Calculated properties

## amorphous indium-gallium oxide (1:5 In:Ga), Ga atom (with a share of the trapped electrons; neighbours O at 1.86, 1.95 and 1.97 Å; nearest metal In at 2.62 Å; 1.04 Å from the defect) at an O vacancy (charge 0; the missing O was bonded to 2 In and 2 Ga; nearest metals Ga at 1.0 Å, Ga at 2.2 Å, In at 2.2 Å, In at 2.8 Å and Ga at 3.2 Å)
LAK ΔSCF on r2SCAN geometries results
remark: not checked against measurements; a learned potential made the glass
Ga 2p XPS binding energy shift vs. the mean over Ga atoms in the defect-free film: -0.25 eV